{"compound": "elemental antimony", "space_group": "I41/amd", "method": "DFT-r2SCAN", "near-Fermi-level density of states (DOS, window half-width ≈ 0.4 eV) [states/eV per atom]": 0.530}